Computed values

r²SCAN0 gives YAG (Al5O12Y3) a unit-cell edge length a of 11.945 Å. Experimentally, it has a = 12 Å (cubic).